Computed values

Formula & Symmetry & System & Theory & Remark & Result \\
\hline
AlAgRuMo₅ & Pmm2, #25 & - & r2SCAN & - & N(E) within ~0.4 eV of E$_F$ 0.587 states/eV per atom \\
AlGa$_2$PSb$_2$ & #8 & $\mathrm{Ge_{Sb}}$, 1 in 10 & r2SCAN+D3(BJ) & doubtful & energy of substitution 0.66 eV \\
Hf8Zr3TiN4 & C2/m & - & PET-MAD-S 1.6 (machine-learned potential) & - & E$_f$ -0.96 eV atom⁻¹ \\
Ni$_5$Rh$_4$(100) slab & #139 & 3.9 Å film & PBEsol+DMFT & - & largest screened d-shell local moment in the paramagnetic phase 0.599 μ_B; largest unscreened (instantaneous) d-shell local moment 1.287 μ_B; m*/m$_{band}$ 2.035 \\
LaNiCuSi2 & P4/nmm & (100) surface, 8.2 Å film & LDA & - & N(E) within ~0.2 eV of E$_F$ 0.639 states/eV per atom \\
Al$_4$Ir$_2$Mn & - & (0001) surface slab, about 13 Å thick (on the ordered crystal's own axes), with Ga for the outermost Al & PBEsol & - & workfunction 4.49 eV \\
Na2LiScCl6 & R3 & - & r2SCAN & - & cell parameter a 6.719 Å; lattice constant c 17.67 Å \\
Sc$_{4}$C$_{3}$ & I-43d, cubic & Sc-site Na, 1 in every 16 substituted & r2SCAN & - & computed largest energy gap near the Fermi level 0.644 eV; computed energy separation between the highest filled and lowest empty states 0.000 eV \\